DFT results

Within GGA-PBEsol, hexagonal WTiCrC₃ in P6̄m2 (P-6m2 order with 14% unlike pairs) is found to have a formation energy of -0.15 eV/atom. Within GGA-PBEsol, tetragonal Ag₄CuAuNb₂Te₈ in I4̄m2 is found to have a formation energy of -0.21 eV/atom. rhombohedral MgAg₂Mn₂O₆ in R3̄ was studied in GGA-PBEsol, where its formation energy equals -1.47 eV/atom. Within DFT-LDA, rhombohedral Co₂AgSi₄ in R3̄m is found to have a formation energy of -0.41 eV/atom. Within GGA-PBEsol, tetragonal PbSnSe₃ in P4/mbm is found to have a formation energy of -0.21 eV/atom. monoclinic C₂H₁₂In₂N₂ in P2₁/c was studied in rVV10, where its formation energy equals 0.00 eV/atom. Experimentally, CsCN (Pm-3m) has a formation enthalpy of -121 kJ/mol (298.15 K). orthorhombic caesium cyanide in Pmmn was studied in r²SCAN+SOC, where its formation energy equals -0.41 eV/atom. Within PET-OMat-S (machine-learned potential), tetragonal Sc₂NbAs₃ in I4/mmm is found to have a formation energy of -0.98 eV/atom. tetragonal CaPtN in P4₂/mmc was studied in SevenNet-l3i5 (machine-learned potential), where its formation energy equals -0.75 eV/atom. hexagonal Zr₄C₂TeSe in P6̄m2 was studied in RPA@r²SCAN, where its formation energy equals -1.23 eV/atom. Within GGA-PBEsol, orthorhombic TiNbCo₅Al in Pmm2 is found to have a formation energy of -0.35 eV/atom. Within mBEEF, cubic Pb₂CoNbO₆ in Fm3̄m is found to have a formation energy of -1.81 eV/atom. Within DFT-LDA, trigonal Ba₆IrO in P3̄1m (remark: doubtful: it includes the strain energy of another functional's geometry) is found to have a formation energy of -0.72 eV/atom. cubic MgFeIr₂ in Fm3̄m was studied in HSE (remark: doubtful: it includes the strain energy of another functional's geometry), where its formation energy equals -0.44 eV/atom. Within revTPSS, tetragonal Cs₃WO₈ in I4̄2m is found to have a formation energy of -1.12 eV/atom. orthorhombic SnGeSi₈ in Imm2 was studied in GGA-PBEsol, where its formation energy equals 0.06 eV/atom.